First-principles data

α-cristobalite SiO2(101) surface with 4.9 single silanol groups per nm², band of the Si-O stretch of O bonded to Hf and Si (mixed with the Hf-O stretch of O bonded to Hf and Si; one mode per cell) at the reacting site after the step O-HfBr3* + H2O → O-HfBr2(OH)* + HBr (earlier: HfBr4 binds at O-H and loses Br as HBr), 1.6 nm² cell; PBEsol (remark: such values missed their lab check in r2SCAN+rVV10; the product may have lower forms); harm. freq.: 1023 cm^-1